Computed values

Within HSE06-D3(BJ)//r2SCAN+rVV10, the reaction ZrCl2* + F* + HCl(g) → ZrCl3* + HF(g) at the added Zr atom (originally bonded to 6 F) on β-ZrF4(100) with one extra ZrF4 unit (1.54 nm² cell) (remark: not checked against measurements) is found to have a reaction energy of the ligand's uptake of 0.14 eV.